Calculated properties

formula  space group  theory  V/N [A^3/atom]
tetragonal ZrNbGe2Sb2  P4mm  HSE  19.8
Dy2O2Se  P-3m1  MACE-MPA-0 (machine-learned potential)  17.5